| Crystal | Space group | Functional | Remark | Energy of formation [eV/atom] |
|---|---|---|---|---|
| ScPOTeSe2 | P1 | r2SCAN meta-GGA | - | -1.13 |
| AlGaSSeTe | P1, No. 1 | SCAN+rVV10 | - | -0.71 |
| S2Se3TeZn6 | P3m1, No. 156 | mBEEF | doubtful: it includes the strain energy of another functional's geometry | -0.71 |
| CuLiNaPS4 | I-4, No. 82 | r2SCAN meta-GGA | - | -0.86 |
| AgNi2Pt3 | P4/mmm, No. 123 | DFT-LDA | doubtful | -0.03 |
| P2SrZn2 | I4/mmm, No. 139 | SOGGA11 | - | -0.72 |
| BaLaSc2O6 | Fm-3m | SevenNet-l3i5 (machine-learned potential) | - | -3.06 |
| GaAl4As5 | I-4 | r2SCAN meta-GGA | - | -0.60 |
| YGaO2S | P4mm | GGA-PBEsol | - | -2.38 |
| Ga2Al2As3Sb | R3m | HSE06 hybrid DFT | doubtful: it includes the strain energy of another functional's geometry | -0.46 |
| Cd2MgSeTe3Zn | Cm, No. 8 | r2SCAN meta-GGA | - | -0.73 |
| CuPd2Sn | Fm-3m, No. 225 | r2SCAN meta-GGA | - | -0.39 |
| Hg2Mg3O6Zn | Pm, No. 6 | GGA-PBEsol | - | -1.73 |
| Br6CdTi | R-3, No. 148 | SevenNet-l3i5 (machine-learned potential) | - | -1.09 |
| AlAsSeSi | P3m1, No. 156 | RPA@r²SCAN | - | -0.51 |
| NiRuTiZn | Pmmm, No. 47 | optPBE-vdW | - | -0.44 |
| Sn4SiGe5 | Imm2 | DFT-LDA | doubtful: it includes the strain energy of another functional's geometry | 0.07 |
| In3Al2P3As2 | Imm2 | GGA-PBEsol | - | -0.31 |
| Ca3SSe2 | Immm, No. 71 | r2SCAN meta-GGA | - | -2.36 |
| HfTiMnCo | P4mm | RPA@r²SCAN | - | -0.29 |
| Y2RhGa3 | Cm | GGA-PBEsol | - | -0.80 |
| Zr6CuIn | Pm-3 | HSE06 hybrid DFT | - | -0.09 |
| BeSe4Zn3 | P-43m, No. 215 | r²SCAN-L | - | -0.80 |
| TlPF4 | C2 | WC | - | -2.10 |